First-principles data

According to HISS+SOC, the Ta-Pt-Pd compound Ta4Pt5Pd [P4/mmm] (+1.5% uniaxial deformation along [100]) has an electronic density of states near the Fermi level (within about 0.2 eV) of 0.476 states/eV per atom.
According to r²SCAN+rVV10, Sn2VS2Se4 [C2/m] has an electronic density of states near the Fermi level (within about 0.2 eV) of 0.310 states/eV per atom, a spin polarisation of the electronic states near the Fermi level of 86.70 % and a maximum atom-resolved spin moment of 1.323 μB.
According to DFT-LDA, PO2 [I41/amd] has an electronic density of states near the Fermi level (within about 0.2 eV) of 0.276 states/eV per atom.
At the HSE06 hybrid DFT level, the plutonium germanide PuGe [Pnma] (+0.5% isotropic strain within the (100) plane) shows an electronic density of states near the Fermi level (within about 0.2 eV) of 0.297 states/eV per atom, a spin polarisation of the electronic states near the Fermi level of 9.88 % and a maximum atom-resolved spin moment of 5.017 μB.